formula & symmetry & system & theory & result \\
\hline
MoN3Ti2 & I4/mmm, tetragonal & pressure: 8 GPa & DFT-PBEsol & DOS within ~0.2 eV of E_F 0.509 states/eV per atom \\
Cd3Se3SnTe & Pm, monoclinic & lattice fixed to that of SnGe3Se3Te & rev-vdW-DF2 & DOS within ~0.2 eV of E_F 0.171 states/eV per atom \\
HfN4SnZn2 & Pc, monoclinic & -0.75% [010] uniaxial strain & PET-MAD-S 1.6 (machine-learned potential) & total energy per atom referenced to zero strain 0.416 meV/atom; σ_uniaxial (tensile > 0) -1.286 GPa \\
GeTe & - & nanosheet & WC & electron affinity (EA) 3.49 eV \\